DFT results

formula & space group & case & method & remark & result & experimental value \\
\hline
brookite titanium dioxide & - & Zr substitutional on Ti, 1-in-16 replacement & r2SCAN & doubtful: it includes the strain energy of another functional's geometry & substitution energy E$_{sub}$ -0.82 eV & - \\
stannite-type Cu$_2$HgSnSe$_4$ & - & neutral antisite Se on the Sn sublattice, 32-atom supercell, elemental reference states & LAK & doubtful: it includes the strain energy of another functional's geometry & formation enthalpy 2.50 eV & - \\
TaWCN & Pmm2, orthorhombic & - & PBEsol & - & unit-cell parameter a 2.850 Å; b-axis length 2.919 Å; lattice parameter c 10.09 Å & - \\
Nb2WCN2 & Amm2 & (010) surface, 4.4 Å film & SevenNet-l3i5 (machine-learned potential) & - & γ$_{surf}$ 2.34 J/m2 & - \\
monoclinic indium germanate & - & - & HSE06@PBE & - & theoretical VBM–CBM gap 3.44 eV & band gap 4.43 eV \\
ordered Ga$_{0.25}$In$_{0.75}$N & P-43m, cubic & neutral interstitial In, 32-atom supercell, elemental reference states & PBE & - & formation enthalpy 5.63 eV & - \\
(11-20) InGa$_3$C$_3$ surface & P-6m2, hexagonal & film 5.2 angstroms in thickness & PBEsol & - & work function Φ 4.37 eV & - \\
(100) β-NaFeO2-type zinc germanium nitride surface & - & film 8.3 angstroms in thickness & optB88-vdW & doubtful: it includes the strain energy of another functional's geometry & γ$_{surf}$ 1.77 J/m2 & - \\